At the DFT (PBEsol) level, Cu2InN [R-3m] shows a mean atomic volume of 13 A^3/atom.
At the HSE06+D3 level, H2HgF4 [C2/m] (at 1.5 GPa) shows a calculated band gap of 4.3 eV.
At the PET-MAD-S 1.6 (machine-learned potential) level, MgZnO2 [C2/m] (external pressure of 5 GPa) shows a mean atomic volume of 9 A^3/atom.
According to DFT (PBEsol), Ta5Re [P4/mmm] has a bulk modulus B0 of 234 GPa.
According to DFT (PBEsol), Cs2SeI4 [I4/mmm] has an εs of 7.
According to hybrid DFT (HSE06), Ba3Ag2Cd2As4 [P-3m1] has a wavenumber of the lowest-lying optical phonon at the Brillouin zone centre (negative if imaginary) of 36.06 1/cm.
According to DFT (r2SCAN), InAl2GaP4 [Pmm2] has a largest normal-mode wavenumber at the simulation cell's Brillouin-zone center of 435.1 1/cm and a mixing energy relative to InGa3P4 and InAl3P4 in the Pmm2 structure of 0.005 meV/atom.
At the DFT (r2SCAN) level, SnGe4 [C2/m] shows a mean Ge–neighbor distance (4 nearest neighbors) of 2.517 angstrom.
According to DFT (r2SCAN), InGa4P5 [I-4m2] has a hole effective mass (harmonic mean over directions) of 0.236 m0.
At the DFT (PBEsol) level, NbTaCN [P31m] shows a wavenumber of the lowest-lying optical phonon at the Brillouin zone centre (negative if imaginary) of 135.5 1/cm, a phonon-limited basal-plane resistivity at 300 K of 50.99 uOhm cm, a 300 K lattice-scattering resistivity along c of 60.98 uOhm cm, a λep of 0.674 and an electron MFP at 300 K of 4.325 nm.
According to PET-OMat-S+D3(BJ) (machine-learned potential), BaAg2HfS4 [I222] has a mean atomic volume of 24 A^3/atom.
According to DFT (PBEsol), strontium metavanadate [C2/m] has a wavenumber of the lowest-lying optical phonon at the Brillouin zone centre (negative if imaginary) of 71.67 1/cm, a one-third of the trace of the high-frequency dielectric tensor of 3.655 and a directionally averaged long-wavelength refractive index of 1.912.
At the DFT (PBEsol) level, KNaBa2Br6 [R3] (ε_biax = -0.75% in the (0001) plane) shows a wavenumber of the lowest-lying optical phonon at the Brillouin zone centre (negative if imaginary) of 37.13 1/cm, a one-third of the trace of the high-frequency dielectric tensor of 2.889, a directionally averaged long-wavelength refractive index of 1.700 and a refractive index difference ne − no of -0.007.
According to DFT (r2SCAN), Ca4N2HBr [R-3m] (remark: doubtful) has a hole effective mass (harmonic mean over directions) of 2.915 m0.
At the DFT (r2SCAN) level, TaRu2Si [P4/mmm] (same cell size and shape as WRu2Si) shows a N(E) within ~0.2 eV of EF of 0.680 states/eV per atom and an average Fermi velocity of 4.998 10⁵ m/s.
At the PET-OMAD-S (machine-learned potential) level, Sc2TaNbSe8 [C2] shows a wavenumber of the lowest-lying optical phonon at the Brillouin zone centre (negative if imaginary) of 50.61 1/cm.